DFT results

Cu₂Ga₂TaSe₅ in C2/m
functional: r²SCAN+rVV10
atomic volume: 20.9 A^3/atom

SrCr3Ga5 in P4/nmm
functional: r²SCAN
E_f: -0.25 eV atom⁻¹

Mg₃FeInN₄ in P-1
functional: r²SCAN
largest local moment: 3.21 μ_B
magnetic polarization J: 0.00 T
ferromagnetic stabilization energy relative to the lowest competing magnetic order: -597.2 meV per magnetic atom

Y₂CuHfO₆ in Pbcn
functional: r²SCAN
E_f: -3.21 eV atom⁻¹

Ti₂SnO₆ in P4₂/mnm
functional: r²SCAN+rVV10
atomic volume: 10.9 A^3/atom

LiCa5CoPd3N2 in Pmm2
functional: r²SCAN
shear modulus G: 32 GPa
Young's modulus (Y): 83 GPa

Ni₆GeO₈ in Fm-3m
functional: r²SCAN+U
largest local moment: 1.67 μ_B
magnetic polarization J: 0.00 T
ferromagnetic stabilization energy relative to the lowest competing magnetic order: -98.5 meV per magnetic atom

YCr₂As₃ in R-3c
functional: r²SCAN+rVV10
E_f: -0.70 eV atom⁻¹

In3Te4Br in C2, light: sun, lifetime: 1, gap: HSE06, bands: semilocal
functional: a photovoltaic cell's simulation (drift-diffusion, with HSE06's gap and AMSET on r²SCAN's bands)
η_cell under solar irradiation: 18.2 %
Voc (solar illumination): 0.78 V
short-circuit current density Jsc normalized to solar irradiance: 299 mA/W
solar cell fill factor in sunlight: 78 %

Mn₄NbN₄ in P-42m
functional: r²SCAN
E_f: -0.51 eV atom⁻¹

GeP₂ in Pnma
functional: r²SCAN
ρ: 3.29 g/cm³
cohesive energy (E_coh): 3.57 eV atom⁻¹

Cu₇O₃(AsO₄)F₅ in Fdd2
functional: r²SCAN
ρ: 5.54 g/cm³
energy relative to competing phases: 52 meV atom⁻¹
cohesive energy (E_coh): 3.94 eV atom⁻¹

CuFeVO₅ in C2/c
functional: r²SCAN
largest local moment: 3.84 μ_B
magnetic polarization J: 0.00 T
ferromagnetic stabilization energy relative to the lowest competing magnetic order: -95 meV per magnetic atom

YAgTa2Te6 in P-1
functional: r²SCAN+rVV10
E_f: -0.63 eV atom⁻¹

K₁₀MgSc₈GeS₂₀ in P2
functional: GW (G0W0@r²SCAN)
calculated band-gap energy: 2.55 eV

Bi₂NiS₅ in P-1
functional: r²SCAN+rVV10
E_f: -0.38 eV atom⁻¹

B₄N₄Se₃ in P2
functional: r²SCAN
ρ: 3.03 g/cm³
energy relative to competing phases: 14 meV atom⁻¹
cohesive energy (E_coh): 5.67 eV atom⁻¹

KPF₆ in R-3
functional: r²SCAN
ρ: 2.95 g/cm³
energy relative to competing phases: -194 meV atom⁻¹
cohesive energy (E_coh): 4.21 eV atom⁻¹
observed: KPF6 (phase not stated): density = 2.55 g/cm³ (298 K)

FeSc₃O₆ in Pcca
functional: r²SCAN+U
calculated band-gap energy: 2.63 eV

Au₃GaO₄ in Cmmm
functional: r²SCAN, harmonic
r2SCAN frequency of the lowest optical mode at Γ (negative values denote imaginary frequencies): 71 cm-1
highest Γ-point phonon frequency without LO-TO splitting (r2SCAN): 729 cm-1
lowest cell-doubling phonon frequency (r2SCAN, negative if imaginary): -40 cm-1
frequency of the leading phonon instability in r²SCAN (negative, 0 if no mode is unstable): -40 cm-1
maximum phonon frequency (r2SCAN): 739 cm-1

CaZn₂P₂ in P-3m1, (0001) surface plane
functional: r²SCAN
surface energy γ: 0.57 J m⁻²

MgGa2S4 in I-4, (100) surface
functional: r²SCAN
surface energy γ: 0.65 J m⁻²

K₃SnOF₅ in P2₁
functional: a fit to the RPA's screening (on r²SCAN's bands)
inverse screening length: 1.39 Å⁻¹

MgAl₃GeN₅ in P2₁
functional: r²SCAN
energy relative to competing phases: 12 meV atom⁻¹
cohesive energy (E_coh): 5.29 eV atom⁻¹